crystal & space group & system & method & maximum atomic displacement in the host lattice [Å] \\
\hline
trigonal Mg3Sb2 & P-3m1 & neutral Mg self-interstitial (Mg_i), biaxial ε∥ = -1.5% on (0001), 45 atoms/cell & DFT (PBEsol) & 0.170 \\
zircon (ZrSiO4) & - & neutral O-site vacancy (V_O), calculated in a cell of 36 atoms & DFT-LDA & 0.237 \\
tetragonal Pt & I4/mmm & neutral H interstitial (H_i), biaxial ε∥ = -1% on (001), 27 atoms/cell & DFT (PBE) & 0.041 \\
Hf3S4Se2 & P-3m1 & neutral Cu interstitial, 36-atom cell & PBE+D3(BJ) & 0.110 \\